Computed values

At the rev-vdW-DF2 level, an atomically thin sheet of GeSb2Te4 (bilayer, 0° twist, Te atop Sb) (remark: doubtful) shows a vacuum work function of 4.36 eV.
At the DFT-PBE level, an atomically thin sheet of HfSTe (bilayer, 180° twist, S on top of Hf) (remark: doubtful) shows a vacuum work function of 4.73 eV.
At the DFT-r2SCAN level, a sheet of CoTe2 (two layers, turned 180°, Te over Co) shows a vacuum work function of 5.10 eV.
At the DFT (LDA) level, an atomically thin sheet of NbS2 (2L, θ = 180°, S-over-hollow registry) shows a vacuum work function of 6.34 eV.
At the PBE+D3(BJ) level, a sheet of TaSTe (two layers, turned 180°, S over S) (remark: doubtful) shows a vacuum work function of 4.17 eV.
According to r²SCAN+rVV10, a sheet of MoSTe (two layers, turned 180°, Te over Mo) (remark: doubtful) has a vacuum work function of 6.02 eV.
According to PBE+D3(BJ), an atomically thin sheet of TiTe2 (2L, θ = 180°, Te aligned over a deeper Te atom) has a vacuum work function of 4.78 eV.
According to PBE+D3(BJ), a sheet of ZrTe2 (two layers, parallel, Te over a deeper Te) has a vacuum work function of 4.88 eV.